Computed values

With optB88-vdW//rev-vdW-DF2, we obtain for H₂* → 2 H* on Al/Ni-terminated NiAl(110) at 8.5 CH₃ nm⁻² precoverage (0.94 nm² cell) (remark: the same calculation in rev-vdW-DF2 missed its lab check on clean surfaces' barriers; DFT didn't follow the whole path) a barrier height from the adsorbed reactant to the transition state of 0.93 eV, a reverse barrier referenced to the products adsorbed separately of 1.20 eV and an apparent activation barrier, referenced to the gas-phase reactant of 0.86 eV.
With rev-vdW-DF2, we obtain for the reaction Ir(acac)3* → Ir(CH3C(O)CC(CH3)O)(acac)2* + H* on Ir(111) precovered with 3.7 CH3 per nm² (1.61 nm² cell, acac: acetylacetonate) (remark: this method missed its lab check on clean surfaces' barriers) a barrier height from the adsorbed reactant to the transition state of 0.43 eV and an ETS(covered) − ETS(clean), both relative to the gas phase of 0.66 eV.
Calculations on cyclo[CH(CH₂CH₃)CH₂CH₂CH₂CH₂]_ads → cyclo[C(CH₂CH₃)CH₂CH₂CH₂CH₂]_ads + H_ads at the Al/Ru-terminated RuAl(110) surface with RPBE//rev-vdW-DF2 (remark: the reactant is unbound in this method, so this means little) yield a barrier height from the adsorbed reactant to the transition state of 1.24 eV.
Calculations on the surface reaction SiHCl₃_ad → SiHCl₂_ad + Cl_ad on Si-terminated Mo₃Si(110) in the presence of 5.9 coadsorbed I per nm² (1.35 nm² cell) with rev-vdW-DF2 (remark: this method missed its lab check on clean surfaces' barriers; the layer rearranges into a higher form than its reference, and a lower one may exist; only an estimate, as no saddle converged) yield a barrier height from the adsorbed reactant to the transition state of 1.93 eV and an apparent activation barrier, referenced to the gas-phase reactant of 1.63 eV.
Calculations on the reaction HCOOH* → CHOH* + O* on Mo(321) precovered with 1.2 PhEt per nm² (1.67 nm² cell, PhEt: ethylbenzene) with r²SCAN+rVV10//rev-vdW-DF2 (remark: the same calculation in rev-vdW-DF2 missed its lab check on clean surfaces' barriers) yield a barrier height from the adsorbed reactant to the transition state of 0.53 eV and a reverse barrier referenced to the products adsorbed separately of 1.71 eV.
With r²SCAN+rVV10//rev-vdW-DF2, we obtain for the reaction Rh(acac)(cod)* → Rh(cyclo[CCH2CH2CHCHCH2CH2CH])(acac)* + H* on Rh(211) precovered with 11.2 B per nm² (1.78 nm² cell, acac: acetylacetonate, cod: 1,5-cyclooctadiene) (remark: the same calculation in rev-vdW-DF2 missed its lab check on clean surfaces' barriers; the surface itself rearranges; the slab's lower magnetic state isn't used) a barrier height from the adsorbed reactant to the transition state of 0.49 eV.
With r²SCAN+rVV10//rev-vdW-DF2, we obtain for the reaction SiH3CH3* → CH3* + SiH3* on Ni/Si-terminated NiSi(111) precovered with 1.9 (EtCp) per nm² (1.54 nm² cell) (remark: the same calculation in rev-vdW-DF2 missed its lab check on clean surfaces' barriers; only an estimate, as no saddle converged) a barrier height from the adsorbed reactant to the transition state of 0.82 eV, a reverse barrier referenced to the products adsorbed separately of 2.11 eV and an apparent activation barrier, referenced to the gas-phase reactant of 0.40 eV.
With optB88-vdW//rev-vdW-DF2, we obtain for HCOOH* dissociation to CHOH* and O* on Ru(0001) with 1.9 preadsorbed methylcyclopentadienyl groups per nm² (1.59 nm² cell) (remark: the same calculation in rev-vdW-DF2 missed its lab check on clean surfaces' barriers) a barrier height from the adsorbed reactant to the transition state of 0.75 eV.
Calculations on cyclopentadiene dehydrogenation (CpH* → (Cp)* + H*) on Cu(111) with optB88-vdW//rev-vdW-DF2 (remark: the same calculation in rev-vdW-DF2 missed its lab check) yield a barrier height from the adsorbed reactant to the transition state of 0.71 eV and an apparent activation barrier, referenced to the gas-phase reactant of 0.12 eV.
With r²SCAN+rVV10//rev-vdW-DF2, we obtain for the reaction Cu(CH₃CH(CH₃)NC(CH₂)NCH(CH₃)CH₃)* → Cu* + CH₃CH(CH₃)NC(CH₂)NCH(CH₃)CH₃* on Al/Cu-terminated η2-CuAl(001) (axes b < c < a) (remark: the same calculation in rev-vdW-DF2 missed its lab check) a barrier height from the adsorbed reactant to the transition state of 1.09 eV.
Calculations on the reaction Al(CH3)2ClI* → Al(CH3)2I* + Cl* on Al/Cu-terminated θ-CuAl2(101) with RPBE//rev-vdW-DF2 yield a barrier height from the adsorbed reactant to the transition state of 0.36 eV.
Calculations on the reaction ZrCpCl* → ZrCl* + (Cp)* on Al-terminated D023-ZrAl3(110) with rev-vdW-DF2 (remark: this method missed its lab check; a much lower path may exist; DFT didn't follow the whole path) yield a barrier height from the adsorbed reactant to the transition state of 1.74 eV.